Q: What does HISS give for oxygen vacancy in low-density amorphous InGaZnO4 (5.24 g/cm³) (EF at the CBM, referenced to ½O2) (remark: a learned potential made the glass; not checked against measurements)?
A: The standard deviation over samples of the lowest formation energy plus long-range migration barrier (charge +2) is 0.30 eV.

Q: What does a collision-limit estimate on CCSD(T)//PBE0-D3(BJ) with Lindemann falloff give for the gas-phase reaction Al(N(CH3)2)2I → Al(N(CH3)2)I + N(CH3)2 (remark: not checked against measurements)?
A: The log10 of an upper bound on the rate constant in s⁻¹ (300 °C, in 100 Pa of N2) is -14.5.

Q: What does HSE give for wurtzite ZnO co-doped with Na (16.7% of cation sites) and Al (16.7% of cation sites) (relaxed lattice parameters and positions (zero stress), one Zn32Na8Al8O48 SQS, no configurational averaging) (remark: the same calculation in r2SCAN+rVV10 missed its lab check)?
A: The optical permittivity perpendicular to c is 3.30 and the optical permittivity along c is 3.37.

Q: What does HSE06 + transition-state theory with r2SCAN prefactors give for interstitial H in amorphous Ga2O3 (mean over sites) (remark: a learned potential made the glass; not checked against measurements)?
A: The log10 of the lowest-barrier hop's rate per second (charge +1, the proton moves to another O, at 100 °C) is 4.6, the log10 of the lowest-barrier hop's rate per second (charge +1, the proton moves to another O, at 250 °C) is 7.0 and the log10 of the lowest-barrier hop's rate per second (charge +1, the proton moves to another O, at 400 °C) is 8.4.

Task: estimate the a collision-limit estimate on r2SCAN-D4//PBE0-D3(BJ) with Lindemann falloff result for the gas-phase reaction SiH2F2 → SiHF2 + H (remark: not checked against measurements).
Answer: log10 of an upper bound on the rate constant in s⁻¹ (300 °C, in 100 Pa of N2) -20.3

Task: estimate the ωB97X-D3(BJ) result for the saddle point for the gas-phase SiH(CH3)3 + SiH4 → CH3Si(CH3)2SiH3 + H2 silylation reaction (on the singlet surface).
Answer: magnitude of the imaginary frequency 933 cm-1, Si-H distance (additional bond between the two reactants) 2.18 Å, Si-H Mayer bond order (additional bond between the two reactants) 0.16 and total Hirshfeld charge on the first reactant's atoms 0.11 e

Task: estimate the rev-vdW-DF2//r2SCAN+rVV10 result for NiCp2 adsorbed on α-cristobalite SiO2(101) with 2.4 OSiMe3 and 2.4 OH per nm² (coverage 0.61 per nm², reacted: NiC11H13 (with CH3 from the surface, on Si), 2 Ni-C bonds opened) (remark: not checked against measurements; one of several forms of this termination; other products may be lower).
Answer: reactive adsorption energy from the gas (negative if exothermic) -0.83 eV

Q: What does HSE give for N_O-F complex near the a-Al2O3/a-InGaZnO4 interface (6.5 Å deep in a-InGaZnO4, measured from interface 1) (remark: one site in one model; its depth differs with its charge)?
A: The net spin moment (charge state +3) is 1 μB and the largest Hirshfeld spin of one atom, on N (charge state +3) is 0.50 μB.

Q: What does r2SCAN on r2SCAN+rVV10 geometries give for a C atom (in C12H33HfN4; bonded to 3 H and C; 3.8 Å above the adsorbate-free surface's top heavy atom; one of 3 alike) of reacted Hf(NEtMe)4 (turned into C12H33HfN4 (with H from the slab, on O)) on Al2O3 (amorphous, 7.2 surface OH per nm²) (adsorbed at a surface density of 0.45 × 10¹⁴ per cm²) (remark: one small patch, and a learned potential made the glass; the surface is metastable, as it has a lower form; other products may be lower)?
A: The Bader charge of C (ground state) is -0.03 e, the Bader charge of C (with the core hole, counting its charge) is -1.12 e, the adsorbate's gain of Bader electrons with the core hole (which overstates the charge transfer) is 0.05 and the range of the initial-state C 1s shifts over the like atoms (highest less lowest) is 0.13 eV.

Q: What does LC-ωPBE-D3(BJ)/SMD//B3LYP-D4 give for Ge–Ge oxidation by H2O2(aq) in the GeH2(OH)-GeH3 cluster model of Ge (3 additional explicit water molecules, 1 M etchant, single-step oxidation, alternative to the lowest pathway found) (remark: this method missed its lab check; ωB97M-V's barriers for Ge and SiGe are far above those from measured etch rates)?
A: The Gibbs energy barrier at 25 °C (largest rise from the reactants or any minimum reached first) is 201.6 kJ/mol.

Q: What does r²SCAN give for interstitial B at the tetragonal MoSi2(110)/Si-terminated 3C-SiC(111) coincidence interface (preferred site, area per solute 0.71 nm², surface cell ratio 4:9, relative rotation 0.1°, residual SiC strain -2% / -2.3%) (remark: an idealized interface, with no sites tried inside the SiC)?
A: The shortest B-Si distance from the solute is 2.01 Å, the shortest B-Mo distance from the solute is 2.37 Å and the Voronoi volume of the B solute is 9.0 Å³.

Q: What does r2SCAN+rVV10 give for the point defect Ti_Ge in orthorhombic germanium selenide (remark: the spin is unsure)?
A: The local moment on the Ti atom (charge -2, in its PAW sphere) is 1.27 μB.

Q: What does DFT-LDA give for zinc blende Al0.75Sc0.25N with Zr on 12.5% of the cation sites and compensating vacancies on 4.17% of the cation sites (stress-free, one quasi-random Al28Sc12Zr6N48 cell) (remark: not checked against measurements)?
A: The lattice constant a is 4.548 Å.

Q: What does RPBE//rev-vdW-DF2 give for the reaction CCHCHCCHCC* → CHCHC* + CCHCC* on Ru(10-15) (remark: not checked against measurements)?
A: The reaction energy (each species adsorbed separately) is 0.04 eV.

Task: estimate the ωB97M-V//ωB97X-D3(BJ) result for the gas-phase electron–GeCl3(OAc) collision process yielding the GeCl2(OAc)⁺ fragment ion, a neutral Cl atom and 2 free electrons (remark: not checked against measurements).
Answer: thermochemical threshold energy at 0 K 10.92 eV

Q: What does RPBE//rev-vdW-DF2 give for SiCH3 on Si-terminated tetragonal MoSi2(112) with 14.5 preadsorbed O atoms per nm² (slab area 1.24 × 10⁻¹⁴ cm² per cell) (remark: the same calculation in rev-vdW-DF2 missed its lab check on clean surfaces; the surface itself rearranges; the layer rearranges into a higher form than its reference, and a lower one may exist; the layer has a lower arrangement that the search missed; may include a further rebuilding of the surface)?
A: The formation energy (against CH4(g), SiH4(g) and H2(g)) is 2.27 eV and the change in adsorption energy from the clean surface (positive if weaker) is 1.94 eV.